Simulation summary

Crystal	Space group	Functional	Shear modulus (Hill average) [GPa]	Young's modulus (Hill average) [GPa]	Energy of mixing from AlAs and GaAs in the F-43m structure [meV/atom]	Poisson's ratio (Hill average)	Vickers hardness (empirical estimate) [GPa]	Longitudinal speed of sound in a polycrystal [km/s]
ordered Al₀.₇₅Ga₀.₂₅As	P-43m	DFT (PBEsol)	39.87	101.0	2.380	0.267	6.021	5.549